Computed values

* La8SiBi3Te4 (R-3m, rhombohedral): r2SCAN+rVV10 elastic constant (C11) 97.6 GPa, elastic constant (C12) 30.2 GPa, elastic constant (C13) 43.8 GPa, elastic constant (C33) 79.7 GPa, elastic constant (C44) 47.8 GPa, elastic constant (C14) -20.6 GPa
* GdScGe (I4/mmm): DFT (r2SCAN) calculated band gap 0.00 eV
* MgNb2Pt9 (P4/mmm, tetragonal): DFT (r2SCAN) volume 15.5 Å³/atom
* Mg6PdAu (I4/mmm, tetragonal): DFT (r2SCAN) states at Fermi level with spin-orbit coupling 0.28 per eV per atom